Computed values

BaLuHO2 (space group P4/mmm) | a fit to the RPA's screening (on r2SCAN's bands) | screening wave vector: 1.37 Å⁻¹
chalcopyrite zinc germanium dinitride | a fit to the RPA's screening (on r2SCAN's bands) | screening wave vector: 1.43 Å⁻¹
hexagonal LiSrAl₂N₃ (lithium strontium aluminum nitride) (space group P6₃/mmc) | a fit to the RPA's screening (on r2SCAN's bands) | screening wave vector: 1.34 Å⁻¹
monoclinic tristrontium tungstate (Sr₃WO₆) (space group P2₁/c) | a fit to the RPA's screening (on r2SCAN's bands) | screening wave vector: 1.39 Å⁻¹
tetragonal thorium orthogermanate (ThGeO₄) (space group I4₁/amd) | a fit to the RPA's screening (on r2SCAN's bands) | screening wave vector: 1.38 Å⁻¹
NaLaTi2O6 (space group Cmmm) | a fit to the RPA's screening (on r2SCAN's bands) | screening wave vector: 1.40 Å⁻¹
SrInGe4N7 (space group P63mc) | a fit to the RPA's screening (on r2SCAN's bands) | screening wave vector: 1.39 Å⁻¹
monoclinic Tl₂HgCdInTa₃O₁₄ (space group C2/c) | a fit to the RPA's screening (on r2SCAN's bands) | screening wave vector: 1.36 Å⁻¹
GaIrO3 (space group R-3) | a fit to the RPA's screening (on r2SCAN's bands) | screening wave vector: 1.49 Å⁻¹
monoclinic Li₃TlF₆ (lithium thallium fluoride) (space group P2₁/c) | a fit to the RPA's screening (on r2SCAN's bands) | screening wave vector: 1.40 Å⁻¹
tetragonal ZGP (ZnGeP₂) (space group P4̄m2) | a fit to the RPA's screening (on r2SCAN's bands) | screening wave vector: 1.27 Å⁻¹
orthorhombic ZnGa₂GeAsP₃ (space group Cmc2₁) | a fit to the RPA's screening (on r2SCAN's bands) | screening wave vector: 1.23 Å⁻¹
zinc rhodate spinel | a fit to the RPA's screening (on r2SCAN's bands) | screening wave vector: 1.45 Å⁻¹
zinc gallium oxide spinel | a fit to the RPA's screening (on r2SCAN's bands) | screening wave vector: 1.48 Å⁻¹
hexagonal K₃Bi₇O₉Se₃ (space group P6₃) | a fit to the RPA's screening (on r2SCAN's bands) | screening wave vector: 1.11 Å⁻¹
BiScO3 (space group R3c) | a fit to the RPA's screening (on r2SCAN's bands) | screening wave vector: 1.38 Å⁻¹
V2W8Mo2O35 (space group C2) | a fit to the RPA's screening (on r2SCAN's bands) | screening wave vector: 1.28 Å⁻¹
cubic ordered Mg₀.₂₅Cd₀.₇₅S (space group Pm3̄m) | a fit to the RPA's screening (on r2SCAN's bands) | screening wave vector: 1.31 Å⁻¹
orthorhombic ordered Bi₂Se₁.₅S₁.₅ (space group Pmc2₁) | a fit to the RPA's screening (on r2SCAN's bands) | screening wave vector: 1.20 Å⁻¹
orthorhombic In₂AlP₃ (indium aluminum phosphide) (space group Imm2) | a fit to the RPA's screening (on r2SCAN's bands) | screening wave vector: 1.20 Å⁻¹
YSiTe3 (space group P21/c) | a fit to the RPA's screening (on r2SCAN's bands) | screening wave vector: 1.20 Å⁻¹
rhombohedral SrCaHf₂O₆ (strontium calcium hafnium oxide) (space group R3) | a fit to the RPA's screening (on r2SCAN's bands) | screening wave vector: 1.45 Å⁻¹
orthorhombic LiSr₂CuAs₂ (lithium strontium copper arsenide) (space group Pmmn) | a fit to the RPA's screening (on r2SCAN's bands) | screening wave vector: 1.21 Å⁻¹
hexagonal magnesia (MgO) (space group P6₃/mmc) | a fit to the RPA's screening (on r2SCAN's bands) | screening wave vector: 1.44 Å⁻¹
tetragonal RbKAgSeCl (space group P4/nmm) | a fit to the RPA's screening (on r2SCAN's bands) | screening wave vector: 1.19 Å⁻¹
β-GeSe2 (space group P21/c) | a fit to the RPA's screening (on r2SCAN's bands) | screening wave vector: 1.14 Å⁻¹
tetragonal HgBeF₄ (mercury beryllium fluoride) (space group I4₁/amd) | a fit to the RPA's screening (on r2SCAN's bands) | screening wave vector: 1.41 Å⁻¹
orthorhombic CdInAsTe (space group Pmn2₁) | a fit to the RPA's screening (on r2SCAN's bands) | screening wave vector: 1.13 Å⁻¹
orthorhombic AcZrO₂N (space group Pna2₁) | a fit to the RPA's screening (on r2SCAN's bands) | screening wave vector: 1.43 Å⁻¹
CdZn2F6 (space group P42/mnm) | a fit to the RPA's screening (on r2SCAN's bands) | screening wave vector: 1.43 Å⁻¹
tetragonal copper magnesium tin sulfide (Cu₂MgSnS₄) (space group I4̄2m) | a fit to the RPA's screening (on r2SCAN's bands) | screening wave vector: 1.24 Å⁻¹
cubic calcium indium oxide (CaIn₂O₄) (space group Fd3̄m) | a fit to the RPA's screening (on r2SCAN's bands) | screening wave vector: 1.37 Å⁻¹